{"compound": "Si2CGe", "space_group": "P3m1", "system": "(11-20) surface, 3.5 Å film", "method": "GGA-PBE", "surface energy σ [J/m²]": 0.31}
{"compound": "Nb2Ta2CN3", "space_group": "P3m1", "system": "(11-20) facet, 6.0 Å slab", "method": "GGA-PBE", "surface energy σ [J/m²]": 2.80}
{"compound": "chalcopyrite CuGaSe2", "space_group": "I-42d", "system": "(110) surface, 17.7 Å film", "method": "GGA-PBEsol", "surface energy σ [J/m²]": 0.43}
{"compound": "Mg4Ni3", "space_group": "C2/m", "system": "(001) surface, 5.3 Å film", "method": "GGA-PBEsol", "surface energy σ [J/m²]": 1.29}
{"compound": "W3Ge2Si4", "space_group": "Fmm2", "system": "(010) facet, 20.8 Å slab", "method": "GGA-PBE", "surface energy σ [J/m²]": 1.88}
{"compound": "TiNbO4", "space_group": "Cmmm", "system": "(010) surface, 13.5 Å film", "method": "GGA-PBEsol", "surface energy σ [J/m²]": 0.57}
{"compound": "LiCd intermetallic", "space_group": "Fd-3m", "system": "(001) facet, 11.3 Å slab", "method": "BLYP", "remark": "doubtful: it includes the strain energy of another functional's geometry", "surface energy σ [J/m²]": 0.39}
{"compound": "titanium nickel silicide (TiNiSi)", "space_group": "P4/nmm", "system": "(100) facet, 7.2 Å slab", "method": "MACE-MPA-0 (machine-learned potential)", "surface energy σ [J/m²]": 2.33}
{"compound": "NbCoPb intermetallic", "space_group": "F-43m", "system": "(110) facet, 10.6 Å slab", "method": "GGA-PBEsol", "surface energy σ [J/m²]": 2.05}
{"compound": "AlB2N3", "space_group": "Cc", "system": "(010) facet, 4.0 Å slab", "method": "CHGNet 0.3.0 (machine-learned potential)", "surface energy σ [J/m²]": 1.60}
{"compound": "Ti2VC2N", "space_group": "I4mm", "system": "(110) surface, 8.4 Å film", "method": "revPBE", "remark": "doubtful: it includes the strain energy of another functional's geometry", "surface energy σ [J/m²]": 1.15}
{"compound": "TiGeO4", "space_group": "Pmn21", "system": "(100) surface, 4.4 Å film", "method": "GGA-PBEsol", "surface energy σ [J/m²]": 2.01}
{"compound": "potassium magnesium arsenide (KMgAs)", "space_group": "P4/nmm", "system": "(100) facet, 4.6 Å slab", "method": "PET-OMat-S+D3(BJ) (machine-learned potential)", "surface energy σ [J/m²]": 0.61}
{"compound": "nickel copper antimonide (NiCuSb2)", "space_group": "P-3m1", "system": "(11-20) facet, 4.0 Å slab", "method": "DFT-LDA", "remark": "doubtful: it includes the strain energy of another functional's geometry", "surface energy σ [J/m²]": 0.92}
{"compound": "CoPdGeSi", "space_group": "P4mm", "system": "(110) surface, 4.6 Å film", "method": "MACE-MPA-0 (machine-learned potential)", "surface energy σ [J/m²]": 0.73}
{"compound": "PaPt3 intermetallic", "space_group": "P63/mmc", "system": "(0001) facet, 10.1 Å slab", "method": "DFT-LDA", "remark": "doubtful: it includes the strain energy of another functional's geometry", "surface energy σ [J/m²]": 1.65}